Simulation summary

| Compound | System | Method | Remark | Result |
|---|---|---|---|---|
| O-vacancy defect in amorphous In2O3 | 180-atom model no. 5 | HSE06 (relaxed in HSE06) | a learned potential made the glass; not checked against measurements | long-range migration barrier from the deepest site (charge +2) 1.13 eV |
| vacant O site in low-density amorphous InGaZnO4 (mass density 5.24 g/cm³) | 168-atom model no. 8 | HSE06 (relaxed in HSE06) | a learned potential made the glass; not checked against measurements | long-range migration barrier from the deepest site (charge +2) 1.72 eV |
| H interstitial in amorphous In-Ga-Zn-O (In:Ga:Zn = 1:4:1) | 174-atom model no. 8 | r2SCAN | a learned potential made the glass; the activation energy is too high, to judge by measurements | long-range migration barrier from the deepest site (charge +1) 1.56 eV |
| V_O in a-In-Ga-Zn-O (In:Ga:Zn = 1:2:1) | 171-atom model no. 3 | DD-PBE0 | a learned potential made the glass; not checked against measurements; the highest saddle's energy is only estimated; corrected for the glass's own relaxation | long-range migration barrier from the deepest site (charge +2) 1.61 eV |
| H at an interstitial site in amorphous In-Ga oxide (In:Ga = 1:2 at. ratio) | 180-atom model no. 8 | HSE06 | a learned potential made the glass; the activation energy is too high, to judge by measurements | long-range migration barrier from the deepest site (charge +1) 1.76 eV |
| H at an interstitial site in amorphous In-Zn oxide (In:Zn = 1:3 at. ratio) | average over samples | HISS | a learned potential made the glass; the activation energy is too high, to judge by measurements | long-range migration barrier from the deepest site (charge +1) 1.44 eV |
| V_O in a-In-Ga-Zn-O (In:Ga:Zn = 2:3:1) | 174-atom model no. 7 | HSE06 | a learned potential made the glass; not checked against measurements; a lower path may be missing | long-range migration barrier from the deepest site (charge +2) 1.70 eV |
| H at an interstitial site in amorphous Ga-Zn oxide (Ga:Zn = 5:1 at. ratio) | 174-atom model no. 2 | HSE06 | a learned potential made the glass; the activation energy is too high, to judge by measurements | long-range migration barrier from the deepest site (charge +1) 0.94 eV |
| H interstitial in amorphous In-Ga-Zn-O (In:Ga:Zn = 3:1:1) | 168-atom model no. 1 | HSE06 | a learned potential made the glass; the activation energy is too high, to judge by measurements | long-range migration barrier from the deepest site (charge +1) 1.30 eV |
| an O vacancy in amorphous In-Ga-Zn oxide (In:Ga:Zn = 4:2:3) | mean over samples | HSE06 | a learned potential made the glass; not checked against measurements | long-range migration barrier from the deepest site (charge +2) 1.46 eV |
| H at an interstitial site in amorphous In-Ga oxide (In:Ga = 1:5 at. ratio) | 180-atom model no. 6 | HSE06 | a learned potential made the glass; the activation energy is too high, to judge by measurements | long-range migration barrier from the deepest site (charge +1) 1.63 eV |
| H at an interstitial site in amorphous Ga-Zn oxide (Ga:Zn = 1:1 at. ratio) | 162-atom model no. 5 | HISS | a learned potential made the glass; the activation energy is too high, to judge by measurements | long-range migration barrier from the deepest site (charge +1) 1.24 eV |
| an O vacancy in amorphous In-Ga-Zn oxide (In:Ga:Zn = 3:1:2) | 168-atom sample no. 1 | HSE06 (relaxed in HSE06) | a learned potential made the glass; not checked against measurements; corrected for the glass's own relaxation | long-range migration barrier from the deepest site (charge +2) 1.35 eV |
| an O vacancy in amorphous In-Ga oxide (In:Ga = 3:1) | 180-atom sample no. 7 | DD-PBE0 | a learned potential made the glass; not checked against measurements | long-range migration barrier from the deepest site (charge +2) 1.52 eV |
| interstitial H in amorphous Ga-Zn oxide (Ga:Zn = 2:1) | 168-atom sample no. 6 | HSE06 | a learned potential made the glass; the activation energy is too high, to judge by measurements | long-range migration barrier from the deepest site (charge +1) 1.39 eV |